First-principles data

- alpha-alumina (R3̄c), Sb_Al defect, spin state with total moment 0 μB for defect charge 0 and 1 μB for defect charge -1: HISS + one-dimensional multiphonon theory with HSE06 coupling (remark: such values missed their lab check badly, and real capture can be far faster) direct multiphonon-emission cross section for conduction-band electron capture at 300 K, q = 0 1.8e-15 cm²
- GaN (gallium nitride), Ca_Ga defect, spin state with total moment 1 μB for defect charge 0 and 0 μB for defect charge -1: HISS + one-dimensional multiphonon theory with HSE06 coupling (remark: from an extrapolated curve; near or past the s-wave limit, so it only shows fast capture; such values missed their lab check badly, and real capture can be far faster) hole capture cross-section σ_p at 300 K via direct multiphonon emission, defect charge q = -1 before capture 3.3e-13 cm²
- AlN (aluminum nitride), V_Al–Y_Al complex, spin state with total moment 2 μB for defect charge -1 and 1 μB for defect charge -2, metastable form of the defect at charge -2: HISS + one-dimensional multiphonon theory with HSE06 coupling (remark: from an extrapolated curve; other routes probably dominate; such values missed their lab check badly, and real capture can be far faster) hole capture cross-section σ_p at 300 K via direct multiphonon emission, defect charge q = -2 before capture 9.9e-22 cm²
- monoclinic HfO2 (P21/c), interstitial C, net spin 1 μB at charge -3 and 0 μB at charge -4, in a metastable form at charge -4: HISS + one-dimensional multiphonon theory with HSE06 coupling (remark: one charge is never the lowest (negative U); the same atoms are lower as another defect; the repulsion is overstated; such values missed their lab check badly, and real capture can be far faster) direct multiphonon-emission cross section for conduction-band electron capture at 300 K, q = -3 4.1e-20 cm²
- monoclinic zirconia, Os_Zr defect, spin state with total moment 1 μB for defect charge +3 and 2 μB for defect charge +2: HISS + one-dimensional multiphonon theory with HSE06 coupling (remark: the host also self-traps holes; other routes probably dominate; the repulsion is overstated; such values missed their lab check badly, and real capture can be far faster) hole capture cross-section σ_p at 300 K via direct multiphonon emission, defect charge q = +2 before capture 1.6e-21 cm²
- low quartz (silica), Hᵢ–Hf_Si complex, spin state with total moment 0 μB for defect charge +1 and 1 μB for defect charge 0: r²SCAN + one-dimensional multiphonon theory with HSE06 coupling (remark: one charge is never the lowest (negative U); from an extrapolated curve; near or past the s-wave limit, so it only shows fast capture; depends on where the coupling is taken; such values missed their lab check badly, and real capture can be far faster) direct multiphonon-emission cross section for conduction-band electron capture at 300 K, q = +1 2e-12 cm²
- InGaZnO4 (P2/m), Se on O's site, with its cations ordered, on the O site with 2 Ga + 2 Zn neighbours at a mean 2.03 Å, net spin 1 μB at charge +3 and 0 μB at charge +2, in a metastable form at charge +3: HSE06 + one-dimensional multiphonon theory (remark: one charge is never the lowest (negative U); one charge would lose its carrier to a band; other routes probably dominate; such values missed their lab check badly, and real capture can be far faster) direct multiphonon-emission cross section for conduction-band electron capture at 300 K, q = +3 2.9e-21 cm², direct multiphonon-emission cross section for conduction-band electron capture at 150 K, q = +3 1.2e-23 cm², direct multiphonon-emission cross section for conduction-band electron capture at 450 K, q = +3 9.9e-20 cm², C_n (300 K, direct multiphonon capture, defect charge q = +3 before capture) 6.8e-14 cm³/s, activation energy of the electron capture cross-section near 300 K, charge state +3 0.23 eV
- zinc-blende SiGe, vanadium interstitial defect, ordered-alloy cell, spin magnetization 2 μB with defect charge +1 and 1 μB with defect charge 0, defect charge +1 taken in a metastable atomic arrangement: r²SCAN + one-dimensional multiphonon theory with HSE06 coupling (remark: the spin is unsure; from an extrapolated curve; near or past the s-wave limit, so it only shows fast capture; such values missed their lab check badly, and real capture can be far faster) direct multiphonon-emission cross section for conduction-band electron capture at 300 K, q = +1 4.2e-14 cm²
- 4H-SiC (P63mc), interstitial Si, net spin 1 μB at charge +1 and 0 μB at charge 0: DD-r²SCAN + one-dimensional multiphonon theory with HSE06 coupling (remark: a lower state was found; one charge is never the lowest (negative U); from an extrapolated curve; other routes probably dominate; such values missed their lab check badly, and real capture can be far faster) hole capture cross-section σ_p at 300 K via direct multiphonon emission, defect charge q = 0 before capture 5.4e-24 cm²
- Si (silicon), Feᵢ defect, spin state with total moment 3 μB for defect charge +1 and 2 μB for defect charge 0: DD-r²SCAN + one-dimensional multiphonon theory with HSE06 coupling (remark: this level is far from its measurements; from an extrapolated curve; other routes probably dominate; such values missed their lab check badly, and real capture can be far faster) direct multiphonon-emission cross section for conduction-band electron capture at 300 K, q = +1 3.5e-22 cm², hole capture cross-section σ_p at 300 K via direct multiphonon emission, defect charge q = 0 before capture 6.6e-19 cm²
- HfZrO₄ (HZO) (Pc), Pt_Hf defect, spin state with total moment 0 μB for defect charge -2 and 1 μB for defect charge -3, metastable form of the defect at charge -2: HISS + one-dimensional multiphonon theory with HSE06 coupling (remark: it has rearranged away from the named sites; one charge is never the lowest (negative U); other routes probably dominate; such values missed their lab check badly, and real capture can be far faster) direct multiphonon-emission cross section for conduction-band electron capture at 300 K, q = -2 1.3e-19 cm²
- beta-Si3N4 (P63/m), interstitial Pt, net spin 1 μB at charge +1 and 0 μB at charge 0: HISS + one-dimensional multiphonon theory with HSE06 coupling (remark: the carrier changes its orbital on the way; one vibration describes it poorly; from an extrapolated curve; other routes probably dominate; depends on where the coupling is taken; such values missed their lab check badly, and real capture can be far faster) hole capture cross-section σ_p at 300 K via direct multiphonon emission, defect charge q = 0 before capture 4.7e-22 cm²